Simulation summary

Compound & Symmetry & Theory & Result \\
\hline
triclinic Mn₄Pd₇Pt & P1̄, no. 2 & r2SCAN meta-GGA & Mn 3d PDOS per atom integrated over occupied states 5.4; centre of gravity of the occupied Mn 3d states with respect to the Fermi energy -3.24 eV; Pd 4d PDOS per atom integrated over occupied states 9.4; centre of gravity of the occupied Pd 4d states with respect to the Fermi energy -2.91 eV; Pt 5d PDOS per atom integrated over occupied states 9.1; centre of gravity of the occupied Pt 5d states with respect to the Fermi energy -3.08 eV \\
tetragonal Ru₂GaP & P4/mmm, no. 123 & r2SCAN meta-GGA & Ru 4d PDOS per atom integrated over occupied states 7.4; centre of gravity of the occupied Ru 4d states with respect to the Fermi energy -3.11 eV; Ga 4s PDOS per atom integrated over occupied states 1.0; centre of gravity of the occupied Ga 4s states with respect to the Fermi energy -8.14 eV; Ga 4p PDOS per atom integrated over occupied states 2.1; centre of gravity of the occupied Ga 4p states with respect to the Fermi energy -4.82 eV \\
orthorhombic Sc₃Pd₄Sn₄ & Immm, no. 71 & r2SCAN meta-GGA & Sc 3d PDOS per atom integrated over occupied states 1.8; centre of gravity of the occupied Sc 3d states with respect to the Fermi energy -1.71 eV; Pd 4d PDOS per atom integrated over occupied states 9.3; centre of gravity of the occupied Pd 4d states with respect to the Fermi energy -3.42 eV; Sn 5s PDOS per atom integrated over occupied states 1.4; centre of gravity of the occupied Sn 5s states with respect to the Fermi energy -7.88 eV \\
orthorhombic Y₅Pd₂In₄ & Pbam, no. 55 & r2SCAN meta-GGA & Y 4d PDOS per atom integrated over occupied states 2.0; centre of gravity of the occupied Y 4d states with respect to the Fermi energy -2.13 eV; Pd 4d PDOS per atom integrated over occupied states 9.2; centre of gravity of the occupied Pd 4d states with respect to the Fermi energy -3.62 eV; In 5s PDOS per atom integrated over occupied states 1.2; centre of gravity of the occupied In 5s states with respect to the Fermi energy -5.79 eV \\
AcSi3N5 & P212121 & r2SCAN meta-GGA & N 2p PDOS per atom integrated over occupied states 4.4; N 2p-band center vs. VBM (occupied states) -3.19 eV \\
hexagonal HfZnGa & P6₃/mmc, no. 194 & r2SCAN meta-GGA & Ga 4p PDOS per atom integrated over occupied states 2.9; centre of gravity of the occupied Ga 4p states with respect to the Fermi energy -3.32 eV \\
monoclinic Y₂RhSnSi & C2/m, no. 12 & r2SCAN meta-GGA & Y 4d PDOS per atom integrated over occupied states 2.1; centre of gravity of the occupied Y 4d states with respect to the Fermi energy -2.27 eV; Rh 4d PDOS per atom integrated over occupied states 8.4; centre of gravity of the occupied Rh 4d states with respect to the Fermi energy -2.89 eV; Sn 5s PDOS per atom integrated over occupied states 1.3; centre of gravity of the occupied Sn 5s states with respect to the Fermi energy -7.77 eV \\
hexagonal Ti₄SiN₂S & P6̄m2, no. 187 & r2SCAN meta-GGA & Ti 3d PDOS per atom integrated over occupied states 2.7; centre of gravity of the occupied Ti 3d states with respect to the Fermi energy -3.07 eV; Si 3p PDOS per atom integrated over occupied states 2.9; centre of gravity of the occupied Si 3p states with respect to the Fermi energy -3.42 eV; N 2p PDOS per atom integrated over occupied states 4.1; centre of gravity of the occupied N 2p states with respect to the Fermi energy -5.70 eV \\
triclinic C₇H₉Cl₄Hg₂NO & P1̄, no. 2 & r2SCAN+rVV10 & N 2p PDOS per atom integrated over occupied states 3.6; N 2p-band center vs. VBM (occupied states) -4.81 eV; H 1s PDOS per atom integrated over occupied states 0.7; H 1s-band center vs. VBM (occupied states) -5.18 eV; Hg 5d PDOS per atom integrated over occupied states 9.9; Hg 5d-band center vs. VBM (occupied states) -5.18 eV \\
Y4Rh2Pt & R-3m & r2SCAN meta-GGA & Y 4d PDOS per atom integrated over occupied states 2.0; centre of gravity of the occupied Y 4d states with respect to the Fermi energy -2.26 eV; Rh 4d PDOS per atom integrated over occupied states 8.4; centre of gravity of the occupied Rh 4d states with respect to the Fermi energy -2.44 eV; Pt 5d PDOS per atom integrated over occupied states 9.0; centre of gravity of the occupied Pt 5d states with respect to the Fermi energy -3.74 eV \\
Y3PuS6 & P21/m & r2SCAN meta-GGA & Y 4d PDOS per atom integrated over occupied states 1.7; Pu 6d PDOS per atom integrated over occupied states 2.0; Pu 5f PDOS per atom integrated over occupied states 5.3; Pu 5f-band center vs. VBM (occupied states) -0.84 eV; S 3p PDOS per atom integrated over occupied states 4.7; S 3p-band center vs. VBM (occupied states) -2.71 eV \\
tetragonal YIn₂Bi & P4/mmm, no. 123 & r2SCAN+rVV10 & Y 4d PDOS per atom integrated over occupied states 2.2; centre of gravity of the occupied Y 4d states with respect to the Fermi energy -2.54 eV; In 5s PDOS per atom integrated over occupied states 1.3; centre of gravity of the occupied In 5s states with respect to the Fermi energy -5.23 eV; In 5p PDOS per atom integrated over occupied states 1.9; centre of gravity of the occupied In 5p states with respect to the Fermi energy -3.24 eV \\